[HSE06 at r2SCAN's lattice] beta-Ga2O3 (C2/m), Be on Ga's site next to a vacancy of O, charge +1, at a 4-fold site of Ga and a 3-fold site of O, Cs symmetry: ⟨d(Be–O)⟩ over 3 O neighbors of the defect Be = 1.568 angstrom